When Cs3AsO4 (Pnma) is calculated with r2SCAN meta-GGA, the electrons per atom (filled shells, Cs 5p) is 5.9, the band centre from the valence band top (filled shells, Cs 5p) is -6.94 eV, the electrons per atom (filled shells, As 4s) is 0.5, the band centre from the valence band top (filled shells, As 4s) is -7.24 eV, the electrons per atom (filled shells, As 4p) is 1.2 and the band centre from the valence band top (filled shells, As 4p) is -3.55 eV. When La2Ce3AcN6 (C2/m) is calculated with r2SCAN meta-GGA, the electrons per atom (filled shells, La 5d) is 1.5, the band centre from the Fermi level (filled shells, La 5d) is -2.43 eV, the electrons per atom (filled shells, La 4f) is 0.2, the band centre from the Fermi level (filled shells, La 4f) is -2.31 eV, the electrons per atom (filled shells, Ce 5d) is 1.6 and the band centre from the Fermi level (filled shells, Ce 5d) is -2.70 eV.